First-principles data

According to HSE06, Al4NPAs2 in P-42m (+2% biaxial strain in the (001) plane, other dimensions held) has a calculated lowest direct band-gap energy E_dir of 0.758 eV, an E(ε) − E(0) of 9.982 meV/atom and a mean biaxial stress (tension positive) of 4.178 GPa.
According to rVV10, ZrSn2S4Se2 in P3m1 (at 1 GPa) has a calculated lowest direct band-gap energy E_dir of 1.075 eV.
According to HSE06, Rb2MgI3Cl in Immm has a calculated lowest direct band-gap energy E_dir of 4.239 eV.
According to HSEsol, monoclinic Zr3S5Se in #8 has a calculated lowest direct band-gap energy E_dir of 1.581 eV.